## sphalerite (ZnS), H_i migration, path: the lowest for long-range travel, charge +1
PBEsol results
remark: not checked against measurements
barrier height for migration: 0.47 eV
migration volume (positive if pressure raises the barrier): -5.6 Å³
lowest slope of migration energy vs. tensile biaxial strain in the (001) plane among hop orientations: 2 meV/%
highest slope of migration energy vs. tensile biaxial strain in the (001) plane among hop orientations: 60 meV/%
lower limit over orientations of the slope of hopping barrier versus tensile strain, uniaxial loading along [110]: 1 meV/%
maximum strain derivative of the migration barrier over orientations, uniaxial stress along [110] (tensile strain positive): 59 meV/%

## SiOCH, modeled as methylated amorphous SiO2 with 2.8 Si-CH3 and 1.4 OH per nm², reaction O-[C3H9Si]* + MoO2Cl2 → O-MoOCl2(O[C3H9Si])* at a full inhibitor layer of (dimethylamino)trimethylsilane (bound by SiMe3(NMe2) + H* → SiC3H9* + C2H7N; 0.7 per nm²), in-plane cell area 1.45 nm²
r2SCAN+rVV10 results
remark: not checked against measurements; one patch of a glass that a learned potential made; the slab may have a lower form
ETS − E(separated reactants): 0.96 eV
transition-state energy relative to the adsorbed state: 1.43 eV
energy change of reaction from isolated reactants to adsorbed products: -0.64 eV

## W (Im-3m), W vacancy at the unstable stacking fault for 1/2[1-11](110) slip
RPBE on r2SCAN geometries results
remark: not checked against measurements; the reference site may not be converged
E_seg at the site nearest the fault plane, negative for binding: -0.770 eV

## Cl-modified Cu(100) (1.0 Cl nm⁻² added to the bare surface), recoil ejection of Cl from the surface, outermost surface Cl, 4-fold coordinated to Cu, one run after a 3.771 eV kick straight out along the normal, lateral cell area 1.01 nm², 0 K
r2SCAN molecular dynamics results
remark: the fragment may still share charge with the slab where its flight was stopped
kinetic energy of Cl along the surface normal at t = 13.21 fs: 3.23 eV
kinetic energy of Cl along the surface normal at t = 24.46 fs: 2.53 eV
kinetic energy of Cl along the surface normal at t = 40.16 fs: 1.75 eV
kinetic energy of Cl along the surface normal at t = 55.75 fs: 1.26 eV
kinetic energy of Cl along the surface normal at t = 77.96 fs: 0.91 eV

## PH_ads → H_ads + P_ads on NiSi2(111), Si-terminated
harmonic transition-state theory on optB88-vdW//rev-vdW-DF2 results
remark: the same calculation in rev-vdW-DF2 missed its lab check on barriers
decadic logarithm of the forward rate coefficient in s⁻¹ at 200 °C: 11.8
decadic logarithm of the forward rate coefficient in s⁻¹ at 300 °C: 12.0
decadic logarithm of the forward rate coefficient in s⁻¹ at 400 °C: 12.2
log10 of the reverse reaction rate per site in s⁻¹ at unit coverages and 300 °C: 7.3

## C2H5* → CH3* + CH2* on Si-terminated TaSi2(10-12)
RPBE//rev-vdW-DF2 results
remark: not checked against measurements; the surface itself rearranges
reaction energy relative to isolated adsorbed species, without coadsorbate interactions: 0.15 eV

## a single Cu adatom on Ru(0001) with Si in a quarter of its top layer
PBEsol results
remark: the added element's arrangement is assumed
shortest adatom–Si bond length at the global-minimum site: 2.26 Å
vertical distance above the outermost atom of the clean surface, at the minimum-energy site: 1.68 Å
Bader charge at the most stable site: -0.07 e
abs(ms) of the adatom from Hirshfeld partitioning, lowest-energy adsorption site: 0.00 Bohr magnetons

## β-Si3N4(0001) surface with 6.0 NH2 groups and 6.0 NH groups per nm², etch step (*N)2(*NH)Si(OH) + H2O(g) → (*N)2Si(OH)2···*NH2 (H2O adding across the Si-N back bond (to *NH), with a neighbouring group of the surface as the proton's relay), A_cell = 1.50 nm²
HSE06-D3(BJ)//r2SCAN+rVV10 with a CCSD(T) cluster correction results
remark: r2SCAN+rVV10 missed its lab check on barriers
ΔE‡ relative to the adsorbed reactants: 2.22 eV
relative TS energy (separated reactants = 0): 1.71 eV
ΔE‡_rev: 0.60 eV